Computed values

With GGA-PBEsol, we obtain for Mo diffusion along the Σ7 (21-30)[0001] symmetric tilt grain boundary in hcp Ru (remark: the same calculation in r2SCAN missed its lab check; may depend on the cell's width) an E_m^[0001] (Mo interstitial/interstitialcy) of 1.30 eV and an E_m^[45̄10] (Mo interstitial/interstitialcy) of 3.96 eV.